Compound, Space group, Case, Method, Remark, Result
HfC, Fm-3m, "dissolved Ge, rich limits set by the pure elements or spontaneous vacancies, ignoring other compounds", RPBE on r²SCAN geometries, not checked against measurements, "Hf-rich equilibrium activation enthalpy of interstitial diffusion, with its most stable site as the zero of energy 7.23 eV; C-rich equilibrium activation enthalpy of interstitial diffusion, with its most stable site as the zero of energy 6.11 eV"
trigonal ditungsten carbide, "P3̄1m, no. 162", "Re solute, chemical potentials bounded by the elemental phases or spontaneous vacancy formation, competing compounds not considered", RPBE on r²SCAN geometries, not checked against measurements, "W-rich equilibrium activation enthalpy of interstitial diffusion, with its most stable site as the zero of energy 6.15 eV; C-rich equilibrium activation enthalpy of interstitial diffusion, with its most stable site as the zero of energy 6.20 eV"
cubic ruthenium monosilicide, "Pm3̄m, no. 221", "Ge solute, chemical potentials bounded by the elemental phases or spontaneous vacancy formation, competing compounds not considered", PBEsol on r²SCAN geometries, not checked against measurements, "Ru-rich equilibrium activation enthalpy of interstitial diffusion, with its most stable site as the zero of energy 8.10 eV; Si-rich equilibrium activation enthalpy of interstitial diffusion, with its most stable site as the zero of energy 7.18 eV"
hexagonal tantalum nitride, "P6̄2m, no. 189", "Sn solute, chemical potentials bounded by the elemental phases or spontaneous vacancy formation, competing compounds not considered", optB86b-vdW on r²SCAN geometries, not checked against measurements; may not be converged with the cell's size; this route is in doubt, "Ta-rich equilibrium activation enthalpy of interstitial diffusion, with its most stable site as the zero of energy 10.30 eV; N-rich equilibrium activation enthalpy of interstitial diffusion, with its most stable site as the zero of energy 12.98 eV"